HfTa2Si2 (space group P4/mbm) | MS2 (remark: doubtful: it includes the strain energy of another functional's geometry) | heat of formation: -0.57 eV atom⁻¹
Pd5Cu5B2 (space group F-43m) | r2SCAN | heat of formation: -0.16 eV atom⁻¹
Y2CoInGa (space group Cm) | PET-OMat-S (machine-learned potential) | heat of formation: -0.44 eV atom⁻¹
Cs2K2NiO4 (space group Cm) | PBEsol | heat of formation: -1.11 eV atom⁻¹
Fe2CuAl3 (space group P4/mmm) | r2SCAN (remark: doubtful) | heat of formation: -0.19 eV atom⁻¹
Ti9Al3C2N (space group P-3m1) | r2SCAN | heat of formation: -0.81 eV atom⁻¹
ordered BaMgSi0.5Ge0.5 (space group Pmc21) | mBEEF | heat of formation: -0.46 eV atom⁻¹
Pb12S10TeSe (space group C2/m) | HSE06 | heat of formation: -0.54 eV atom⁻¹
InBiSe2 (space group R-3m) | r2SCAN | heat of formation: -0.43 eV atom⁻¹
Pt2Ni (space group I41/amd) | r2SCAN+rVV10 | heat of formation: -0.08 eV atom⁻¹
Cs4IrS2O2 (space group P-1) | HSE06 (remark: doubtful: it includes the strain energy of another functional's geometry) | heat of formation: -0.99 eV atom⁻¹
NiSbTe (space group P213) | PBEsol | heat of formation: -0.26 eV atom⁻¹
Bi12SnO20 (space group I23) | LDA (remark: doubtful: it includes the strain energy of another functional's geometry) | heat of formation: -1.55 eV atom⁻¹
AgAu5In2 (space group C2) | r2SCAN | heat of formation: -0.13 eV atom⁻¹
fluorite CaF2 | HSE06 | heat of formation: -4.08 eV atom⁻¹ [experimental value: formation enthalpy = -1215 kJ/mol, or -4.198 eV/atom (fluorite, 298 K)]
IrNi2 (space group I4/mmm) | OFR2 (remark: doubtful: it includes the strain energy of another functional's geometry) | heat of formation: 0.06 eV atom⁻¹
GeSbF5 (space group P1) | r2SCAN+rVV10 | heat of formation: -2.38 eV atom⁻¹
YSbO3 (space group R3m) | PBEsol | heat of formation: -2.50 eV atom⁻¹
Y5Sc4Rh4 (space group I4/m) | vdW-DF3-opt2 (remark: doubtful: it includes the strain energy of another functional's geometry) | heat of formation: -0.61 eV atom⁻¹
MgPb4S4Se (space group C2/m) | PBEsol | heat of formation: -0.71 eV atom⁻¹
Nb2WGe6 (space group C222) | r2SCAN | heat of formation: -0.16 eV atom⁻¹
Zr2TiMoSe8 (space group C2/m) | HSE06 (remark: doubtful: it includes the strain energy of another functional's geometry) | heat of formation: -1.11 eV atom⁻¹
Rh4Co (space group I4/m) | SevenNet-0 (machine-learned potential) | heat of formation: 0.03 eV atom⁻¹
Y3In3Se5S (space group Cm) | PET-OMat-S (machine-learned potential) | heat of formation: -1.33 eV atom⁻¹
VCr2Co5 (space group I4/mmm) | r2SCAN (remark: doubtful: it includes the strain energy of another functional's geometry) | heat of formation: 0.26 eV atom⁻¹
YScSb2 (space group P-3m1) | r2SCAN+SOC (remark: doubtful: it includes the strain energy of another functional's geometry) | heat of formation: -1.23 eV atom⁻¹
La4GaSb (space group C2/c) | BLYP | heat of formation: -0.56 eV atom⁻¹
Tl2TeCl4I2 (space group I4/m) | LDA (remark: doubtful: it includes the strain energy of another functional's geometry) | heat of formation: -0.81 eV atom⁻¹
Ni3PdCu8Si4 (space group Immm) | PET-OMat-S (machine-learned potential) | heat of formation: -0.18 eV atom⁻¹
LiLuSeS (space group P1) | optB86b-vdW (remark: doubtful: it includes the strain energy of another functional's geometry) | heat of formation: -1.85 eV atom⁻¹
CuAgZnBr4 (space group P222) | BLYP | heat of formation: -0.78 eV atom⁻¹
Sc3P2 (space group Pnma) | SevenNet-0 (machine-learned potential) | heat of formation: -1.32 eV atom⁻¹